Calculated properties

PBEsol ΔSCF on r2SCAN+rVV10 geometries predicts that an N atom (in C11H24N3Zr; bonded to H, 2 C and Zr) of reacted ZrCp(NMe2)3 (turned into C11H24N3Zr (with H from the slab, on O)) on β-Si3N4(0001) surface with 6.0 OH and 6.0 NH groups per nm² (coverage 0.67 per nm²) (remark: its lab check passed, but had no case like this; the surface is metastable, as it has a lower form; other products may be lower) has a binding energy Eb of the nitrogen 1s level with respect to the vacuum level of the surface without adsorbates (calibrated to one measured line) of 405.14 eV and a N 1s core-level shift with respect to the substrate line of 2.23 eV.

HSE06 ΔSCF on r2SCAN+rVV10 geometries predicts that an N atom (in C4H13HfN2O; bonded to 2 C and Hf; one of 2 alike) of the adsorbed product of the step O-Hf(NMe2)3* + H2O → O-Hf(NMe2)2(OH)* + HNMe2 (earlier: Hf(NMe2)4 binds at O-H and loses NMe2 as HNMe2) on monoclinic HfO2(001) hydroxylated to 7.6 bridged OH groups/nm² (coverage 0.95 per nm²) (remark: its lab check passed, but had no case like this; the product may have lower forms) has a binding energy Eb of the nitrogen 1s level with respect to the vacuum level of the surface without adsorbates (calibrated to one measured line) of 402.50 eV.